DFT results

[GGA-PBEsol] ordered Mg0.4Cd0.6S (No. 119), (100) facet, 4.1 Å slab: computed direct band gap = 2.474 eV
[BEEF-vdW] Ga4ZnMnO8 (No. 216): maximum spin magnetic moment on a single atom = 4.426 Bohr magnetons, energy of mixing ΔE_mix (reference states: ZnGa2O4 and MnGa2O4, both in space group Fd-3m) = 0.452 meV per atom
[HSE] Ir4FeRu (No. 47): electronic density of states near the Fermi level (within about 0.4 eV) = 0.697 states/eV per atom, spin polarization ratio near the Fermi energy = -6.03 %, maximum spin magnetic moment on a single atom = 3.491 Bohr magnetons
[r²SCAN] Sc4As3S (No. 65): lattice parameter a = 7.654 angstrom, unit cell dimension b = 10.83 angstrom, lattice parameter c = 3.829 angstrom
[SCAN+rVV10] InZr2N (No. 194): electronic density of states near the Fermi level (within about 0.4 eV) = 0.391 states/eV per atom
[GGA-PBEsol] SnCoRh2 (No. 139), (100) facet, 4.0 Å slab: work function Φ = 4.73 eV
[GGA-PBEsol] V4Co3Pd3 (Pm): crystallographic density Dx = 9.306 g/cm3, mean nearest-neighbor separation = 2.528 angstrom, mean interatomic distance between cobalt and its 12 nearest neighbouring atoms = 2.598 angstrom, mean interatomic distance between palladium and its 12 nearest neighbouring atoms = 2.611 angstrom
[HSE] Ga3Cu3TiHf2 (No. 38): computed VBM–CBM gap = 0.00 eV